First-principles data

## Ba$_3$SrMg$_4$F$_{16}$ in Cm, #8
r2SCAN results
F$_{vib}$(50 K): 47 meV atom⁻¹
F$_{vib}$(100 K): 45 meV atom⁻¹
F$_{vib}$(200 K): 31 meV atom⁻¹
F$_{vib}$(298 K): 9 meV atom⁻¹
F$_{vib}$(600 K): -100 meV atom⁻¹
F$_{vib}$(1000 K): -302 meV atom⁻¹

## Ge$_3$AsP$_2$ in C2/m, #12
r2SCAN+rVV10 results
F$_{vib}$(50 K): 40 meV atom⁻¹
F$_{vib}$(100 K): 37 meV atom⁻¹
F$_{vib}$(200 K): 22 meV atom⁻¹
F$_{vib}$(298 K): -3 meV atom⁻¹
F$_{vib}$(600 K): -122 meV atom⁻¹
F$_{vib}$(1000 K): -338 meV atom⁻¹